First-principles data

When CsTl2NbTe4 in I-42m is calculated with PBEsol+DMFT, the largest lasting moment of a d shell in the paramagnet is 0.000 μB and the largest instantaneous moment of a d shell is 1.725 μB. When chromium dinitride in P6_3/mmc is calculated with PBEsol+DMFT, the largest lasting moment of a d shell in the paramagnet is 0.000 μB and the largest instantaneous moment of a d shell is 1.820 μB. We ran PBEsol+DMFT on AlB2-type manganese diboride (under uniaxial strain of -0.75% in the [1-100] direction) and found that its largest lasting moment of a d shell in the paramagnet is 1.787 μB and its largest instantaneous moment of a d shell is 2.480 μB. When chromium nitride (Cr3N2) in R-3m is calculated with PBEsol+DMFT, the largest lasting moment of a d shell in the paramagnet is 0.305 μB, the largest instantaneous moment of a d shell is 1.962 μB and the mass enhancement of the quasiparticles is 1.396. We ran PBEsol+DMFT on barium copper nickel oxide (Ba2CuNiO4) in C2/m (-3% (001) biaxial strain, out-of-plane dimension fixed) and found that its largest lasting moment of a d shell in the paramagnet is 0.797 μB and its largest instantaneous moment of a d shell is 0.929 μB. We ran PBEsol+DMFT on intermetallic MnFeNiGa in Imm2 and found that its largest lasting moment of a d shell in the paramagnet is 3.149 μB and its largest instantaneous moment of a d shell is 3.398 μB. We ran PBEsol+DMFT on Sc3TiAu4 in P4/mmm and found that its largest lasting moment of a d shell in the paramagnet is 0.817 μB, its largest instantaneous moment of a d shell is 1.830 μB and its mass enhancement of the quasiparticles is 1.367. We ran PBEsol+DMFT on B2 CoTi in Pm-3m (sheared by +6.75% between the [001] and [110] axes) and found that its largest lasting moment of a d shell in the paramagnet is 0.471 μB, its largest instantaneous moment of a d shell is 1.627 μB and its mass enhancement of the quasiparticles is 1.665. When beta-W-type InNb3 is calculated with PBEsol+DMFT, the largest lasting moment of a d shell in the paramagnet is 0.203 μB, the largest instantaneous moment of a d shell is 1.756 μB and the mass enhancement of the quasiparticles is 1.154. When NbO in P4/nmm is calculated with PBEsol+DMFT, the largest lasting moment of a d shell in the paramagnet is 0.122 μB, the largest instantaneous moment of a d shell is 1.582 μB and the mass enhancement of the quasiparticles is 1.118. We ran PBEsol+DMFT on intermetallic TiCoNiAl in Pmmm and found that its largest lasting moment of a d shell in the paramagnet is 0.205 μB, its largest instantaneous moment of a d shell is 1.612 μB and its mass enhancement of the quasiparticles is 1.318. When intermetallic La2Ag3NiAl2 in P3m1 is calculated with PBEsol+DMFT, the largest lasting moment of a d shell in the paramagnet is 0.081 μB, the largest instantaneous moment of a d shell is 0.993 μB and the mass enhancement of the quasiparticles is 1.066.